Simulation summary

RPBE on r2SCAN+rVV10 geometries predicts that a zero-bias MIM junction of FE Hf0.5Zr0.5O2(001) (Pca2_1) with Mo(110) on both sides (8-cation-plane ordered-alloy film, bcc Mo electrodes strained to the film's in-plane lattice, abrupt monodomain model, P referenced to cubic fluorite, top electrode's interfacial plane replaced by W) (remark: not checked against measurements; such voltages were far off in lab checks, mostly with the wrong sign) has a built-in voltage (top electron barrier minus bottom, at zero displacement field) of 0.16 V.
TASK on r2SCAN+rVV10 geometries predicts that FE Hf0.5Zr0.5O2(111) (Pca2_1) between (111)-oriented platinum plates with no voltage across them (6 cation planes thick, ordered alloy, fcc Pt strained to fit the film, abrupt single-domain model, polarization counted from cubic fluorite, with 1/2 O added and 1/2 H added for each outermost cation at its top interface) (remark: not checked against measurements; an electrode reconstructed; such voltages were far off in lab checks, mostly with the wrong sign) has a built-in voltage (top electron barrier minus bottom, at zero displacement field) of 0.51 V.
LDA on r2SCAN+rVV10 geometries gives a ferroelectric Pca2_1 Hf0.5Zr0.5O2(001) film sandwiched between Ti-terminated TiN(111) electrodes under short-circuit conditions (8 cation planes thick, ordered alloy, rock-salt TiN strained to fit the film, single domain, polarization counted from cubic fluorite, with Si in place of all the outermost cations at its top interface) (remark: not checked against measurements; an interface reacted; such voltages were far off in lab checks, mostly with the wrong sign) a built-in voltage (top electron barrier minus bottom, at zero displacement field) of 0.44 V.